| Crystal | Symmetry | Case | Functional | Remark | Result |
|---|---|---|---|---|---|
| m-ZrO2 | - | Mo(Zr) center, charge 0, spin 1, about C1 symmetry, nucleus: Zr with 7 O at 2.06 to 2.26 Å, 3.45 Å from the atom with the most spin | HSE06 | not checked against measurements | ⁹¹Zr quadrupole coupling constant C_Q -22.0 MHz; EFG asymmetry parameter η 0.25 |
| ZrHfO4 | Pc, monoclinic | nearest-neighbor Si(Hf)–La(Hf) pair, polar orthorhombic phase, Hf and Zr in alternate (001) planes, charge 0, spin 1/2, about C1 symmetry, nucleus: Zr with 7 O at 2.06 to 2.33 Å, 2.17 Å from the atom with the most spin | DD-PBE0 on HSE06 geometries | a lower, rearranged state exists | ⁹¹Zr quadrupole coupling constant C_Q 34.2 MHz; local spin population from Voronoi analysis 0.003 electrons |
| zircon (ZrSiO4) | - | N(O) center, charge +2, spin 1/2, about C1 symmetry, nucleus: Zr with 7 O at 2.02 to 2.45 Å and 1 N at 2.21 Å, 2.21 Å from the atom with the most spin | DD-PBE0 on HSE06 geometries | a lower, rearranged state exists | ⁹¹Zr quadrupole coupling constant C_Q -28.5 MHz; local spin population from Voronoi analysis -0.008 electrons |